ScTaO4 (Pnc2), uniaxial strain ε = +1.6% along [001] by DFT (PBEsol) => computed band gap 3.60 eV
LuInTa2O8 (P2), under biaxial strain of +1.5% in the (001) plane by DFT (r2SCAN) => unit-cell edge length a 5.004 angstrom, b-axis length 5.852 angstrom, lattice parameter c 5.119 angstrom, D_calc 8.640 g/cm³, mean NN distance 1.968 angstrom, shortest O–neighbor distance in the first coordination shell 1.891 angstrom